## Al3 B1 P3 Sb1 (P3m1), under 4 GPa
PET-OMat-S (machine-learned potential) results
remark: without LO-TO splitting
ω_max(Γ): 563 cm-1

## TlSe-type InGaTe2, (110) biaxial strain, ε = +2%
DFT-LDA results
remark: without LO-TO splitting
ω_max(Γ): 219 cm-1